Simulation summary

the reaction OH* → H* + O* on Al/Sc-terminated Al3Sc(111) / RPBE//rev-vdW-DF2 (remark: not checked against measurements) / reaction energy (each species adsorbed separately): -1.02 eV
substitutional N at the O site in a-InGaZnO with In:Ga:Zn = 3:1:1 / r²SCAN (remark: a learned potential made the glass; not checked against measurements, and a related check on crystals missed; the sites that gave a value needn't be typical) / standard deviation over sites of the reaction energy of filling the O vacancy (from ½N2, charge +2 when empty and -1 when filled, Fermi level at the conduction band minimum): 0.91 eV
β-Si3N4(0001) with 6.0 OH and 6.0 NH per nm², surface O atom (bonded to Si, and to Si of the adsorbate; accepting an H bond from N; level with the adsorbate-free surface's top heavy atom) beside the adsorbed product of the step O-H* + SiMe3(NMe2) → O-SiMe3* + HNMe2, coverage 0.67 per nm² / r2SCAN ΔSCF on r2SCAN+rVV10 geometries (remark: its lab check passed, but had no case like this; the surface is metastable, as it has a lower form; the product may have lower forms) / core-level O 1s binding energy (from the vacuum level of the adsorbate-free surface, calibrated to one measured line): 537.29 eV
single Hf dopant replacing a host atom 3.6 Å under the Cu(100) surface / r2SCAN+rVV10 on rescaled rev-vdW-DF2 geometries (remark: the same calculation in rev-vdW-DF2 missed its lab check on pure metals) / substitution energy (Hf taken from solid Hf, Cu returned to solid Cu): 0.39 eV / segregation energy (from the like site 5.4 Å deep, negative if this site is favored): 0.10 eV
the reaction Ti(CH3)2Cp2* → Ti(CH3)Cp2* + CH3* on Si-terminated C49-TiSi2(021) (axes a < c < b) / RPBE//rev-vdW-DF2 (remark: this method puts whole depositions too far uphill) / reaction energy (each species adsorbed separately): -0.62 eV
amorphous InGaZnO$_{4}$ cooled from the melt at 3 K/ps, O atom (bonded to 3 In; 3.20 Å from the defect) at an O vacancy (charge 0; the missing O was bonded to 1 In and 2 Ga; nearest metals Ga at 1.5 Å, Ga at 1.7 Å, In at 2.4 Å, In at 3.2 Å and Ga at 3.6 Å) / r²SCAN (remark: not checked against measurements; a learned potential made the glass; with the core hole its sign may differ) / initial-state O 1s binding-energy shift (relative to its element's mean in the defect-free film): -0.55 eV / initial-state O 1s binding-energy shift (relative to the same atom without the defect): 0.15 eV
P42/nmc tetragonal ZrO$_{2}$, Y on 6.25% of cation sites, compensating O vacancies on 1.56% of O sites, clamped to the polar phase's (001) plane at -2% biaxial strain, in its own lowest orientation, one quasi-random Zr30Y2O63 cell / HSE06 on r2SCAN+rVV10 geometries (remark: not checked against measurements) / computed band gap (counting any defect levels): 5.59 eV
amorphous HfO$_{2}$ with 6.7 OH/nm², tetrakis(dimethylamido)hafnium adsorbed on a full inhibitor layer of pyrrole (bound by pyrrole + OH* → C4H4N* + H2O; 3.3 per nm²), 1.19 nm² cell, gas at 10 Pa / transition-state theory on r2SCAN+rVV10 (remark: not checked against measurements; one patch of a glass that a learned potential made; with estimated vibrations) / log10 of the equilibrium fractional coverage by the intact molecule, ignoring reactions (250 °C): -6.7